DFT results

Zn3SSe2 (Cmc21), -4.5% biaxial strain in the (100) plane by r2SCAN → lattice parameter a 12.34 Å, cell length b 6.506 Å, lattice parameter c 6.164 Å, mass density 5.184 g cm⁻³, mean nearest-neighbour distance 2.338 Å, minimum first-shell distance around S 2.295 Å
AlGaInN₃ (#9), +2.4% biaxial strain in the (100) plane by PBEsol → lattice parameter a 9.673 Å, cell length b 5.793 Å, lattice parameter c 5.399 Å, mass density 5.566 g cm⁻³, mean nearest-neighbour distance 1.959 Å, minimum first-shell distance around N 1.899 Å